Computed values

compound; space group; system; method; remark; result
Sr4ZrPb3O12; P-1, no. 2; ε_biax = -0.8% in the (010) plane; CHGNet 0.3.0 (machine-learned potential); -; "energy relative to the unstrained cell 0.893 meV/atom; mean in-plane stress, positive in tension -1.208 GPa"
SbO2At; Cmcm, no. 63; +2% biaxial (001) strain at constant perpendicular cell length; rVV10; -; "energy relative to the unstrained cell 7.757 meV/atom; mean in-plane stress, positive in tension 2.721 GPa"
GeBi2SeTe3; R3m, no. 160; ε_biax = +2.4% in the (11-20) plane; GFN1-xTB (tight binding); -; "energy relative to the unstrained cell 8.209 meV/atom; mean in-plane stress, positive in tension 1.910 GPa"
MgBe5S2Te4; P3m1; -3% uniaxial strain along [0001]; PBEsol+D3(BJ); -; "energy relative to the unstrained cell 7.982 meV/atom; uniaxial stress, positive in tension -4.161 GPa"
CaMg5Se6; C2/m; -1% biaxial strain in the (100) plane; r2SCAN; -; "energy relative to the unstrained cell 1.838 meV/atom; mean in-plane stress, positive in tension -1.397 GPa"
RhGaS; Pmn21, no. 31; uniaxial strain ε = -1% along [010]; PBEsol; -; "energy relative to the unstrained cell 0.890 meV/atom; uniaxial stress, positive in tension -1.810 GPa"
Sr3Ca3SnS8; R-3m; -1.5% uniaxial strain along [11-20]; PBEsol; -; "energy relative to the unstrained cell 1.266 meV/atom; uniaxial stress, positive in tension -1.062 GPa"
magnesium sulfate; I-4, no. 82; uniaxial strain ε = -1% along [001]; PBEsol; -; "energy relative to the unstrained cell 0.133 meV/atom; uniaxial stress, positive in tension -0.145 GPa"
ordered Cd0.25Zn0.75Se0.5Te0.5; R3m, no. 160; uniaxial strain ε = +1.5% along [11-20]; r2SCAN; -; "energy relative to the unstrained cell 1.121 meV/atom; uniaxial stress, positive in tension 0.873 GPa"
PtAu2; C2/m, no. 12; uniaxial strain ε = -2.4% along [100]; EAM (force field); -; "energy relative to the unstrained cell 2.329 meV/atom; uniaxial stress, positive in tension -1.875 GPa"
WPtAg; P4/nmm; +2.4% biaxial strain in the (001) plane, other dimensions held; EAM (force field); -; "energy relative to the unstrained cell 13.52 meV/atom; mean in-plane stress, positive in tension 4.980 GPa"
SrMg2N2; P-3m1, no. 164; ε_biax = -1% in the (0001) plane; r2SCAN; -; "energy relative to the unstrained cell 2.222 meV/atom; mean in-plane stress, positive in tension -2.393 GPa"
ordered Ba2Si0.5Ge0.5S2Se2; Pm, no. 6; uniaxial strain ε = -1.5% along [010]; MACE-MPA-0 (machine-learned potential); -; "energy relative to the unstrained cell 0.976 meV/atom; uniaxial stress, positive in tension -0.693 GPa"
magnesium germanium nitride; R3m, no. 160; uniaxial strain ε = +0.5% along [0001]; TPSS; -; "energy relative to the unstrained cell -0.154 meV/atom; uniaxial stress, positive in tension 1.428 GPa"
ordered InSe0.5S0.5; Cm, no. 8; +2% uniaxial deformation along [010], cell otherwise fixed; MACE-MPA-0+D3(BJ) (machine-learned potential); -; "energy relative to the unstrained cell 2.447 meV/atom; uniaxial stress, positive in tension 1.541 GPa"
AuIn2; Fm-3m; +1.6% uniaxial strain along [111]; PBEsol; doubtful; energy relative to the unstrained cell 0.454 meV/atom